DFT results

formula	symmetry	case	functional	net moment [μB per atom]
SbVSe4	P-6m2	spins ferromagnetic	SCAN	0.17